NaBi(IO3)4 (#9) was studied in r²SCAN+rVV10, where its calculated smallest direct gap including spin–orbit coupling (SOC) equals 3.16 eV.

Within r²SCAN+rVV10, Rb3AuTe (#11) is found to have a calculated smallest direct gap including spin–orbit coupling (SOC) of 0.91 eV.

InGaTe3 (#14) was studied in r²SCAN+rVV10, where its calculated smallest direct gap including spin–orbit coupling (SOC) equals 0.64 eV.

Within r²SCAN+rVV10, K3TlCl6 (#14) is found to have a calculated smallest direct gap including spin–orbit coupling (SOC) of 3.16 eV.

Rb2Au2ZrSe4 (#21) was studied in r²SCAN+rVV10, where its calculated smallest direct gap including spin–orbit coupling (SOC) equals 1.28 eV.

RbBi2(SeO3)F5 (#14) was studied in r2SCAN, where its calculated smallest direct gap including spin–orbit coupling (SOC) equals 3.23 eV.

GeTaF7 (P21/m) was studied in r²SCAN+rVV10, where its calculated smallest direct gap including spin–orbit coupling (SOC) equals 4.84 eV.

Cs4AuIBr2 (P2/m) was studied in r²SCAN+rVV10, where its calculated smallest direct gap including spin–orbit coupling (SOC) equals 3.63 eV.

Within r²SCAN+rVV10, RbHgBrCl2 (Cmcm) is found to have a calculated smallest direct gap including spin–orbit coupling (SOC) of 2.26 eV.

Na2UW2O10 (#2) was studied in r2SCAN, where its calculated smallest direct gap including spin–orbit coupling (SOC) equals 2.07 eV.

Within r2SCAN, Ag2HfTeO6 (#146) is found to have a calculated smallest direct gap including spin–orbit coupling (SOC) of 1.18 eV.

Sr6SbP2I3 (#12) was studied in r²SCAN+rVV10, where its calculated smallest direct gap including spin–orbit coupling (SOC) equals 1.66 eV.

Within r²SCAN+rVV10, RbKAgSb (#11) is found to have a calculated smallest direct gap including spin–orbit coupling (SOC) of 1.46 eV.

Within r2SCAN, K3BiF8 (C2/c) is found to have a calculated smallest direct gap including spin–orbit coupling (SOC) of 2.87 eV.

Within r²SCAN+rVV10, Cs2H4TeO6 (#15) is found to have a calculated smallest direct gap including spin–orbit coupling (SOC) of 3.60 eV.

TeSe2 (#14) was studied in r²SCAN+rVV10, where its calculated smallest direct gap including spin–orbit coupling (SOC) equals 0.97 eV.

Na2SrPbCl6 (R3) was studied in r²SCAN+rVV10, where its calculated smallest direct gap including spin–orbit coupling (SOC) equals 4.01 eV.

Within r²SCAN+rVV10, K3GaTe3 (P21/c) is found to have a calculated smallest direct gap including spin–orbit coupling (SOC) of 1.71 eV.

Th(CO3)2 (#15) was studied in r2SCAN, where its calculated smallest direct gap including spin–orbit coupling (SOC) equals 5.05 eV.

Within r²SCAN+rVV10, Cd3AsI3 (#6) is found to have a calculated smallest direct gap including spin–orbit coupling (SOC) of 1.37 eV.

Ba2PtSe (#123) was studied in r²SCAN+rVV10, where its calculated smallest direct gap including spin–orbit coupling (SOC) equals 1.33 eV.

Within r2SCAN, BiMgTaO5 (P21/c) is found to have a calculated smallest direct gap including spin–orbit coupling (SOC) of 3.88 eV.

In2Sn2Se5 (#12) was studied in r²SCAN+rVV10, where its calculated smallest direct gap including spin–orbit coupling (SOC) equals 0.06 eV.

Within r²SCAN+rVV10, BaY2Te4 (#63) is found to have a calculated smallest direct gap including spin–orbit coupling (SOC) of 1.02 eV.